When Cs4TlBr6 in R-3 is calculated with r²SCAN+rVV10, the energy above the convex hull is 22 meV per atom, the atomisation energy per atom is 3.00 eV/atom, the density ρ is 4.38 g/cc and the ΔH_f (incl. SOC) is -1.681 eV/atom. When orthorhombic PuCuSr2S5 in Cmc2_1, #36 is calculated with r2SCAN, the average Bader charge of Sr is 1.55 e, the average Bader charge of Cu is 0.59 e, the average Bader charge of Pu is 1.93 e and the average Bader charge of S is -1.13 e. When orthorhombic Sn2Rb3Br4Cl3 in Imm2, #44 is calculated with r²SCAN+rVV10, the ΔH_f is -1.54 eV/atom. We ran r2SCAN on tetragonal LaBa2NaF8 in I-4m2, #119 and found that its computed smallest valence-to-conduction band separation at the same k-point is 7.41 eV. We ran r2SCAN on tetragonal ZnPd12Mg3 in P4/mmm, #123 and found that its average Bader charge of Mg is 1.62 e, its average Bader charge of Pd is -0.45 e and its average Bader charge of Zn is 0.58 e. When tetragonal MoCs3F8 in I-42m, #121 is calculated with r²SCAN+U shifted to the HSE06 gap, the absorption threshold for vertical transitions at α = 1 μm⁻¹ is 5.99 eV, the computed absorption edge offset above E_g is 2.32 eV, the absorption threshold for vertical transitions at α = 10 μm⁻¹ is 6.85 eV, the direct absorption coefficient at 589 nm is 0.00 per μm and the maximum theoretical PV efficiency for a 0.5-micrometer-thick absorber (direct absorption only) is 0.0 %. We ran r2SCAN on hexagonal Al3Sr in P6_3/mmc, #194 and found that its spectral width of the hyperbolic regime is 0.00 eV and its average interband contribution to Im(ε) in the 800–2500 nm range is 22. When trigonal In2Ti3HfC2 in P3m1, #156 is calculated with r2SCAN, the imaginary part of the interband dielectric function at 3 eV is 12 and the imaginary part of the interband dielectric function at 5 eV is 12. We ran r²SCAN+SOC on orthorhombic Fe4Hf3Ge4 in Immm, #71 and found that its orbital moment μ_L of Fe for b-axis magnetisation is 0.092 μ_B and its m_orb(Fe) for M ∥ a is 0.081 μ_B. We ran r²SCAN+rVV10 on monoclinic RhPd2Se6 in C2/m, #12 and found that its Pd-4d N(E_F) per eV per Pd atom is 0.10, its Rh-4d N(E_F) per eV per Rh atom is 0.32 and its Se-4p N(E_F) per eV per Se atom is 0.28. When rhombohedral Hf4C2Se in R-3m, #166 is calculated with r2SCAN, the volume-normalized absorption cross section of a small nanosphere in water (400–700 nm) is 17 μm²/μm³ and the volume-normalized absorption cross section of a small nanosphere in water (700–1350 nm) is 4.3 μm²/μm³. We ran r2SCAN on orthorhombic TaCrCuS4 in Imma, #74 and found that its Fermi-level density of states is 0.33 per eV per atom. When tetragonal Ir2YGe2 in P4/nmm, #129 is calculated with r2SCAN, the imaginary part of the interband dielectric function at 0.5 eV is 42, the imaginary part of the interband dielectric function at 0.75 eV is 29, the imaginary part of the interband dielectric function at 1 eV is 41, the imaginary part of the interband dielectric function at 1.25 eV is 31, the imaginary part of the interband dielectric function at 1.5 eV is 22 and the imaginary part of the interband dielectric function at 2 eV is 16. When CaMnGe3 in P63/mmc is calculated with r2SCAN, the Fermi-level density of states is 0.23 per eV per atom. When Ba2Mg2GeSi in P-6m2 is calculated with r²SCAN shifted to the HSE06 gap, the n_⊥c (λ = 589 nm) is 3.30 and the RI at 589 nm (along c) is 2.99. We ran r2SCAN on orthorhombic Nb3BAs in Cmcm, #63 and found that its imaginary part of the interband dielectric function at 0.5 eV is 64, its imaginary part of the interband dielectric function at 0.75 eV is 56, its imaginary part of the interband dielectric function at 1 eV is 42, its imaginary part of the interband dielectric function at 1.25 eV is 32, its imaginary part of the interband dielectric function at 1.5 eV is 26 and its imaginary part of the interband dielectric function at 2 eV is 22. We ran r2SCAN on tetragonal Sn3Ni12As in P4/mmm, #123 and found that its unscreened Drude plasma energy is 2.12 eV, its smallest principal Drude plasma energy ħω_p is 1.70 eV, its lowest volume plasmon energy E_p is 16.98 eV, its plasmonic figure of merit −ε′/ε″ at 633 nm is 0.68, its absorptance averaged over the solar spectrum in the opaque limit is 35 % and its luminous transmittance T_lum for a 10 nm thin film is 26 %. We ran r²SCAN+rVV10 on triclinic C11H18N4O5SZn in P-1, #2 and found that its hole effective mass along a direction 15° from [01−1] is 3.6 mₑ, its hole effective mass m_h* at 15° from the (100) normal is 9.1 mₑ and its hole effective mass along a direction 6° from [011] is 31 mₑ. When monoclinic Zr2HfCa3N6 in C2/m, #12 is calculated with r2SCAN, the unsigned quadrupole coupling constant (QCC) of Zr is 12.9 MHz and the highest-frequency Zr NQR line is 3.85 MHz. When triclinic C18H12N2O6 in P-1, #2 is calculated with r²SCAN+rVV10 shifted to the HSE06 gap, the absorption threshold for vertical transitions at α = 1 μm⁻¹ is 3.09 eV, the computed absorption edge offset above E_g is 0.09 eV, the absorption threshold for vertical transitions at α = 10 μm⁻¹ is 3.09 eV, the direct absorption coefficient at 589 nm is 0.00 per μm and the maximum theoretical PV efficiency for a 0.5-micrometer-thick absorber (direct absorption only) is 3.4 %. When orthorhombic HfCu2Fr2Se4 in C222, #21 is calculated with r²SCAN+rVV10 shifted to the HSE06 gap, the long-wavelength limit of the optical refractive index n_∞ is 2.33, the optical dielectric constant is 5.42, the index of refraction at 589 nm is 2.47, the long-wavelength birefringence is 0.114, the birefringence at 589 nm is 0.145 and the reciprocal dispersive power is 12. When trigonal Ni2MgPuAs2 in P-3m1, #164 is calculated with r2SCAN, the electronic density of states N(E_F) with SO coupling is 0.80 per eV per atom. When Sc3Ge7 in Cmmm is calculated with r2SCAN (remark: metallic, and in good metals electrons carry most of the heat), the electronic contribution to the thermal conductivity at room temperature (Wiedemann–Franz law) is 25 W m-1 K-1, the Pugh ratio (K/G) is 1.89, the speed of sound (longitudinal) is 4.99 km s⁻¹, the shear-wave speed c_s is 2.78 km s⁻¹, the mean sound speed is 3.09 km s⁻¹, the θ_Debye is 351 K and the lower limit of lattice thermal conductivity is 0.85 W m-1 K-1. We ran r2SCAN on tetragonal BiNi2ZrSc4 in I4/mcm, #140 and found that its net μ_spin (SOC) is 0.20 μB per formula unit. When LaPdZn2Si in Imm2 is calculated with r2SCAN, the real part ε_1 of the complex permittivity for 633 nm light is -4.6 and the optical dielectric constant (imaginary part, 633 nm) is 15. We ran r2SCAN on osmium-189 Mössbauer spectra of hexagonal Os2NaCs3O9 in P6_3/mmc, #194 and found that its Os Mössbauer isomer shift with respect to the ¹⁸⁹Ir source is -1.87 mm/s. When hexagonal Pd6Y2As3 in P-62m, #189 is calculated with r2SCAN, the B_0 is 126 GPa. We ran r²SCAN shifted to the HSE06 gap+SOC on trigonal MgCsSbCl6 in P312, #149 and found that its absorption threshold for vertical transitions at α = 1 μm⁻¹ is 4.10 eV, its computed absorption edge offset above E_g is 0.02 eV, its absorption threshold for vertical transitions at α = 10 μm⁻¹ is 4.12 eV, its direct absorption coefficient at 589 nm is 0.00 per μm and its maximum theoretical PV efficiency for a 0.5-micrometer-thick absorber (direct absorption only) is 0.0 %. When Ba8RhP3I4 in R-3m is calculated with r²SCAN+rVV10, the average Bader charge of Ba is 1.31 e, the average Bader charge of Rh is -1.61 e, the average Bader charge of P is -1.87 e and the average Bader charge of I is -0.82 e. We ran HSE06 on tetragonal praseodymium oxyiodide in P4/nmm, #129 (remark: 4f levels left out) and found that its computed smallest valence-to-conduction band separation at the same k-point is 4.73 eV, its computed energy gap including spin-orbit interaction is 4.33 eV and its computed SOC-corrected minimum direct gap is 4.40 eV. When rhombohedral IrCu3Cs2F12 in R-3m, #166 is calculated with HSE06, the computed smallest valence-to-conduction band separation at the same k-point is 2.20 eV. When monoclinic Dy2TbLi3S6 in C2/m, #12 is calculated with r²SCAN shifted to the HSE06 gap, the refractive index at 589 nm normal to the ab plane is 2.37, the n_b(589 nm) is 2.48 and the refractive index n_a at 589 nm is 2.48.